EAM (force field) run on Cu5NiCo4 [Cm], biaxially strained by +2.4% in the (100) plane finished: ΔE vs. the undeformed cell = 9.109 meV/atom, average in-plane normal stress (+ tensile, − compressive) = 4.913 GPa
GGA-PBEsol run on Ti2NbWC3 [Cm], -1.2% biaxial strain in the (001) plane finished: ΔE vs. the undeformed cell = 5.075 meV/atom, average in-plane normal stress (+ tensile, − compressive) = -6.084 GPa
GGA-PBEsol run on AlZn5Ag2 [Pbam], biaxially strained by +2% in the (010) plane (remark: doubtful) finished: ΔE vs. the undeformed cell = 3.737 meV/atom
r2SCAN+rVV10 run on PtSi2O4 [P2_1/c], uniaxial strain ε = -3% along [100] finished: ΔE vs. the undeformed cell = 10.29 meV/atom, applied uniaxial stress (σ > 0 for tension) = -10.33 GPa
GGA-PBEsol run on ordered BaSn0.25Ge0.75O3 [P1], +2% biaxial strain in (001), no Poisson relaxation (remark: doubtful: two programs disagree under PBEsol) finished: ΔE vs. the undeformed cell = 4.929 meV/atom
MACE-MPA-0 (machine-learned potential) run on Ru7Ir [Fm-3m], +0.75% shear deformation between [110] and [001] finished: ΔE vs. the undeformed cell = 0.699 meV/atom, τ = 2.124 GPa
r²SCAN run on V3CrP4 [Pm], biaxially strained by -1% in the (001) plane finished: ΔE vs. the undeformed cell = 2.322 meV/atom, average in-plane normal stress (+ tensile, − compressive) = -2.897 GPa
r²SCAN run on Ca2Ni6SnC [R-3m], -2.4% biaxial strain in the (0001) plane finished: ΔE vs. the undeformed cell = 9.789 meV/atom, average in-plane normal stress (+ tensile, − compressive) = -4.548 GPa